Calculated properties

Formula & Space group & Method & Result \\
\hline
Ba$_{16}$Al$_{31}$AsO$_{64}$ & P1, no. 1 & r2SCAN & average volume per atom 14.9 Å³ per atom \\
Y$_3$MnNi$_8$ & R3m, no. 160 & r2SCAN & K$_0$ 136 GPa \\